DFT results

P substituting for C in a sheet of C (1 in 32) was studied in HSE03, where its CBM depth below vacuum equals 4.11 eV.
Within DFT (PBEsol), V substituting for Ti (site 2 of 2) in La2Ti2O7 (space group Cmc21) (1 in 8) is found to have a total magnetic moment per cell of 1 μ_B and a highest spin magnetic moment among all atomic sites of 0.587 μ_B.